{"compound": "amorphous In-Ga-Zn oxide (In:Ga:Zn = 1:3:2)", "system": "Zn atom (neighbours O at 1.95, 1.97, 1.99 and 2.16 Å; H at 1.75 Å; nearest metal Ga at 2.85 Å; 1.75 Å from the defect) at interstitial H (charge 0; as H on metal; nearest metals Zn at 1.7 Å, Ga at 2.8 Å, Ga at 2.8 Å, Zn at 3.0 Å and Zn at 3.1 Å)", "method": "HSE06 on r²SCAN geometries", "remark": "a learned potential made the glass; the structure isn't a minimum in HSE06; the isotropic part lacks core polarization; this form is never the stable one in HSE06", "Fermi contact term a_iso for ⁶⁷Zn [MHz]": -39.7, "smallest-magnitude principal value of the ⁶⁷Zn hyperfine tensor [MHz]": -22.7, "principal ⁶⁷Zn HFCC (middle in magnitude) [MHz]": -38.5, "largest-magnitude ⁶⁷Zn A-tensor principal component [MHz]": -57.8}
{"compound": "clean (0001) surface of ruthenium", "system": "reaction [C7H5O]* + Ru(EtCp)2 → EtCp* + [C7H5O]Ru(EtCp)* (Ru(EtCp)2 = bis(ethylcyclopentadienyl)ruthenium) at a full inhibitor layer of benzaldehyde (bound by benzaldehyde → C7H5O* + ½ H2; 2.5 per nm²), less one molecule per cell,, 1.57 nm² periodic slab, gas held at 10 Pa", "method": "transition-state theory on r²SCAN+rVV10", "remark": "not checked against measurements; the product can fall back, so it assumes a further step that takes 1 s; with estimated vibrations", "base-10 logarithm of the per-site net rate in s⁻¹ at 150 °C, assuming no competing reactions": -19.5, "base-10 logarithm of the per-site net rate in s⁻¹ at 250 °C, assuming no competing reactions": -18.5, "base-10 logarithm of the per-site net rate in s⁻¹ at 350 °C, assuming no competing reactions": -17.9}
{"compound": "ZnInGaO4", "space_group": "R3m, rhombohedral", "system": "beryllium substitutional on zinc, ordered model, q = 0, defect density 1e20 cm⁻³, orientational average", "method": "HSE06 (partly with r²SCAN force constants) + T-matrix and Boltzmann transport", "remark": "the same calculation in r2SCAN missed its lab check; the real, disordered material conducts heat much less well", "lattice thermal conductivity at 300 K with a boundary scattering length of 20 nm [W/mK]": 5.32, "lattice thermal conductivity at 300 K with a boundary scattering length of 100 nm [W/mK]": 9.41, "lattice thermal conductivity at 300 K with a boundary scattering length of 1000 nm [W/mK]": 16.1}
{"compound": "gaseous AuCl(CNMe)⁺", "system": "doublet, cation of: chloro(methyl isocyanide)gold", "method": "ωB97X-D3(BJ)", "Au partial atomic charge (Hirshfeld) [e]": 0.42, "Cl partial atomic charge (Hirshfeld) [e]": 0.20, "Hirshfeld charge on the methyl isocyanide ligand [e]": 0.38, "Hirshfeld spin population on the Au atom": 0.21, "Hirshfeld spin population on the Cl atom": 0.77, "Hirshfeld spin population on the methyl isocyanide ligand": 0.02}
{"compound": "dissociation of SiIOC(CH3)(CHC(CH3)(O))* into SiOC(CH3)(CHC(CH3)(O))* and I* on Si-terminated IrSi(011) (lattice parameters b < a < c)", "method": "harmonic transition-state theory on r²SCAN+rVV10//rev-vdW-DF2", "remark": "the same calculation in rev-vdW-DF2 missed its lab check on barriers", "log10 k_fwd (s⁻¹) at 200 °C": 2.7, "log10 k_fwd (s⁻¹) at 300 °C": 4.4, "log10 k_fwd (s⁻¹) at 400 °C": 5.6, "log10 of the reverse reaction rate per site in s⁻¹ at unit coverages and 300 °C": 8.3}
{"compound": "the reaction NH3* + Br* → NH2* + HBr* on Al-terminated Al3Ta(110)", "method": "optB88-vdW//rev-vdW-DF2", "remark": "not checked against measurements", "reaction energy with each species adsorbed separately [eV]": 1.07}
{"compound": "Al3Ti", "space_group": "I4/mmm, tetragonal", "system": "free-standing 0.46 nm thick (112) film, D022 structure, 2 atomic layers, 300 K, current along [11-1]", "method": "r²SCAN", "remark": "not checked against measurements; magnetic here, unlike the bulk, perhaps spuriously; functionals differ widely on its moments", "G_ball/W (ΔE_F = -0.2 eV) [G₀/nm]": 1.58, "G_ball/W (ΔE_F = -0.1 eV) [G₀/nm]": 1.83, "G_ball/W (ΔE_F = +0.1 eV) [G₀/nm]": 2.57, "G_ball/W (ΔE_F = +0.2 eV) [G₀/nm]": 2.78}
{"compound": "CH3NC(CH3)NCH2* dissociation to CH3NC(CH3)NCH* + H* at the (111) surface of nickel", "method": "r²SCAN+rVV10//rev-vdW-DF2", "remark": "not checked against measurements", "reaction energy with each species adsorbed separately [eV]": -0.03}
{"compound": "initially clean, siloxane-terminated α-quartz SiO2(0001) surface after adsorption of 7.0 HF molecules per nm²", "system": "reaction HF(g) → HF(surface, split or whole), 1.44 nm² surface cell", "method": "HSE06//r²SCAN+rVV10", "remark": "not checked against measurements; a rebuilt layer, which a real surface needn't reach", "avg. reaction energy, zero to current coverage [eV]": -1.01, "mean reaction energy between 4.9 nm⁻² and this coverage [eV]": -0.56}
{"compound": "monoclinic HfO2", "system": "indium substitutional on hafnium, under the most favourable growth conditions for the dopant, Δμ_In = -2.98 eV and Δμ_Hf = -9.21 eV relative to the elemental phases", "method": "r²SCAN with HSE06 band edges", "remark": "the defect may not keep this charge in a larger cell; not checked against measurements", "formation energy in the -2 charge state with the Fermi level at the valence band maximum [eV]": 9.02}
{"compound": "Ni2Si", "space_group": "Pnma", "system": "(010) surface, axes: 5.0 × 3.7 × 7.0 Å", "method": "r²SCAN+rVV10//rev-vdW-DF2", "remark": "not checked against measurements", "specific surface energy [J/m2]": 2.53}
{"compound": "RhAl", "space_group": "Pm-3m, cubic", "system": "off-center N on Rh's site", "method": "RPBE + defect scattering theory", "remark": "not checked against measurements", "specific residual resistivity (dilute limit) [μΩ cm per at.%]": 18.1}
{"compound": "electron-attachment-induced cleavage of vapor-phase HfCl3I into neutral HfCl2I and the atomic chlorine anion", "method": "CCSD(T)//ωB97X-D3(BJ)", "remark": "not checked against measurements", "thermochemical reaction threshold ΔE(0 K) [eV]": 1.67}
{"compound": "the reaction AlH(CH3)2Cl* + NiCl* → AlH(CH3)Cl* + Ni(CH3)Cl* on Al/Ni-terminated NiAl(110)", "method": "rev-vdW-DF2", "remark": "this method puts whole depositions too far uphill", "reaction energy with each species adsorbed separately [eV]": -0.92}
{"compound": "aqueous conversion of [Ga(C2H3O2)2(H2O)4]⁺ (octahedral, singlet, ligand bound by 2 carboxyl O) to [Ga(C2H3O2)2(H2O)3]⁺ (octahedral, singlet, ligand bound by 3 carboxyl O)", "system": "balanced by liquid water; ligand, in any protonation state: acetate", "method": "LC-ωPBE-D3(BJ)/SMD//B3LYP-D4 with no outer waters", "remark": "not checked against measurements", "standard Gibbs energy change (ΔG°, 25 °C) [kJ/mol]": 2.6}
{"compound": "one Bi atom on a free-standing 1H-WSe2 sheet with a WSe3 vacancy complex cut from the top side, three Se neighbours of the missing W being absent", "method": "rev-vdW-DF2 on r²SCAN+rVV10 geometries", "remark": "the same calculation in r2SCAN+rVV10 missed its lab check", "E_bind at the most favourable binding site, free-atom reference, positive when bound [eV]": 2.62, "relative energy of the permeation transition state (reference: isolated atom) [eV]": -1.29, "energy at the most stable site relative to an adatom on the pristine sheet [eV]": -2.29, "E_TS for penetration vs. adatom on the pristine sheet [eV]": -0.96}